First-principles data

Compound; System; Theory; Remark; Result
α-cristobalite SiO2(101) slab bearing 4.9 single silanols (≡Si-OH) per square nanometer of surface; "band of the Si-O stretch of OH bonded to Si (mixed with the bend of OH bonded to Si; motion of the slab's own bonds; 9 modes per cell) at the reacting site before the step O-H* + Si(nPr)(OMe)3 → O-Si(nPr)(OMe)2* + MeOH, lateral cell size 1.6 nm²"; DFT-PBEsol; "not checked against measurements; rough, from few k-points"; IR band intensity per simulation cell (sum over both field directions parallel to the surface) 1100 km/mol
β-Si3N4(0001) with 6.0 NH2/nm² and 6.0 NH/nm²; band of the scissor of NH2 bonded to Si (2 modes per cell) at the reacting site after the step N-H* + RuCp2 → N-Ru(C5H5)* + CpH, lateral cell size 1.5 nm²; r2SCAN+rVV10; "not checked against measurements; the product may have lower forms"; IR intensity per cell with the field normal to the surface 12 km/mol
pristine Mo(110) slab; "band of the bend of CH bonded to two C and two Mo (mixed with the bend of CH bonded to two C and Mo; C-C stretch of CH bonded to two C and Mo; the 4th highest in wavenumber of 7 such; 2 modes per cell) at the reacting site before the step C5H5* + H* → CpH (earlier: CpH dissociates at a bond to H), lateral cell size 1.1 nm²"; rev-vdW-DF2; not checked against measurements; IR intensity per cell with the field normal to the surface 1.3 km/mol
amorphous InGaZnO4 with a surface OH density of 6.9 nm⁻²; band of the scissor of SiH2 bonded to N and O (one mode per cell) at the reacting site before the step O-SiH2(NHtBu)* + H2O → O-SiH2(OH)* + tBuNH2 (earlier: SiH2(NHtBu)2 binds at O-H and loses NHtBu as tBuNH2), lateral cell size 1.2 nm²; DFT-PBEsol; "not checked against measurements; one small patch, and a learned potential made the glass"; IR intensity per cell with the field normal to the surface 1.2 km/mol
otherwise H-covered Si(001)-2×1; band of the antisymmetric Si-H stretch of SiH3 bonded to Si (one mode per cell) at the reacting site after the step Si2H6(g) → SiH3* + SiH3* (at neighbouring atoms of two dimers in one row (bare Si and bare Ge)), 2.4 nm² cell; r2SCAN+rVV10; "not checked against measurements; the product may have lower forms"; IR intensity per cell with the field normal to the surface 16 km/mol
AlN(10-10) slab with a single H adsorbed on every top-layer N and a single OH on every top-layer Al; "band of the bend of OH bonded to Al (mixed with the Al-O stretch of OH bonded to Al; 4 modes per cell) at the reacting site before the step O-H* + MoO2Cl2 → O-MoO2Cl* + HCl, lateral cell size 0.9 nm²"; rev-vdW-DF2; not checked against measurements; IR intensity per cell with the field normal to the surface 74 km/mol
hydroxylated α-Al2O3(0001), with 15.3 bridging OH per nm²; band of the O-H stretch of weakly hydrogen-bonded OH bonded to two Al (one mode per cell) at the reacting site after the step O-H* + MoOCl4 → O-MoOCl3* + HCl, 1.4 nm² cell; rev-vdW-DF2; "not checked against measurements; the product may have lower forms"; IR intensity per cell with the field normal to the surface 10 km/mol
(0001)-oriented hexagonal La2O3 with a hydroxylated surface (OH coverage: 10.0 nm⁻²); "band of the bend of OH bonded to Hf and two La (the highest in wavenumber of 4 such; one mode per cell) at the reacting site after the step O-HfCl3* + H2O → O-HfCl2(OH)* + HCl (earlier: HfCl4 binds at O-H and loses Cl as HCl), lateral cell size 1.2 nm²"; DFT-PBEsol; "not checked against measurements; one of several forms of this termination; the product may have lower forms; rough, from few k-points"; IR band intensity per simulation cell (sum over both field directions parallel to the surface) 220 km/mol